* Si6CSn2Ge3 (space group C2): DFT-HSE06 calculated lowest direct band-gap energy E<sub>dir</sub> 0.492 eV
* TlGaSSe (space group P6<sub>3</sub>mc, #186): HSE06+D3(BJ) calculated lowest direct band-gap energy E<sub>dir</sub> 0.847 eV, Hill-averaged shear modulus G<sub>H</sub> 20.69 GPa, VRH-averaged elastic modulus E 52.10 GPa, second-order elastic constant C<sub>11</sub> 85.84 GPa, second-order elastic constant C<sub>12</sub> 26.96 GPa, second-order elastic constant C<sub>13</sub> 15.81 GPa
* Cs2SiS3 (space group C2/m), -1.5% uniaxial strain along [010]: SCAN0 calculated lowest direct band-gap energy E<sub>dir</sub> 5.009 eV
* Pb<sub>3</sub>Zn<sub>2</sub>Te<sub>5</sub> (space group R3m, #160): rVV10 calculated lowest direct band-gap energy E<sub>dir</sub> 0.775 eV
* GeO<sub>2</sub> (space group I-4m2, #119): DFT-HSE06 calculated lowest direct band-gap energy E<sub>dir</sub> 5.773 eV; vs experimental value: GeO2 (rutile, P42/mnm): band gap 4.68 eV
* In<sub>4</sub>AlAs<sub>4</sub>Sb (space group R3m, #160), shear strain of +2.25% between the [1-100] and [11-20] directions: GW (G0W0 from r2SCAN) (remark: doubtful: the result may have an error that comes from the set-up or the analysis) calculated lowest direct band-gap energy E<sub>dir</sub> 0.545 eV
* ilmenite-type MnGeO<sub>3</sub>: BLYP calculated lowest direct band-gap energy E<sub>dir</sub> 1.377 eV
* Cs<sub>2</sub>KCo<sub>3</sub>Se<sub>6</sub> (space group C2/m, #12), ε<sub>biax</sub> = +1.2% in the (100) plane: vdW-DF calculated lowest direct band-gap energy E<sub>dir</sub> 0.663 eV
* Sc<sub>2</sub>In<sub>2</sub>AlN<sub>5</sub> (space group R-3m, #166), 1.5 GPa: optB88-vdW calculated lowest direct band-gap energy E<sub>dir</sub> 1.680 eV
* InGa5As6 (space group P3m1): revPBE0 calculated lowest direct band-gap energy E<sub>dir</sub> 1.454 eV
* Ge<sub>2</sub>STe (space group Cm, #8), ε<sub>biax</sub> = -0.5% in the (001) plane: r2SCAN0 calculated lowest direct band-gap energy E<sub>dir</sub> 1.419 eV
* Mg2SiO4 (space group P-3m1), +3% biaxial strain in the (0001) plane, other dimensions held: DFT-r2SCAN calculated lowest direct band-gap energy E<sub>dir</sub> 5.223 eV; vs experimental value: unstrained Mg2SiO4 (forsterite, Pnma): band gap 8.7 eV (300 K, normal-incidence specular reflectance)